DFT results

r²SCAN+rVV10 predicts that HfNbSe4 (P2/m) has a n(Hf 5d) per atom summed over filled states of 2.8, a n(Nb 4d) per atom summed over filled states of 4.0, a n(Se 4p) per atom summed over filled states of 4.4 and a centroid of the occupied Se 4p PDOS (E_F = 0) of -3.31 eV.
HSE06 gives monoclinic Y2MoO6 a computed minimum direct band gap of 3.44 eV and a bandgap calculated with spin–orbit coupling (SOC) of 3.43 eV.